Simulation summary

According to HSE, a substitutional S impurity at the N site in AlN (charge 0, spin 1/2, about Cs symmetry, nucleus: Al with 4 N at 1.88 to 1.91 Å, 3.26 Å from the atom with the most spin) (remark: the isotropic part lacks core polarization) has a smallest-magnitude principal component of A(²⁷Al) of 45.3 MHz, an intermediate-magnitude principal component of A(²⁷Al) of 45.4 MHz and a principal ²⁷Al hyperfine coupling of largest magnitude of 49.6 MHz.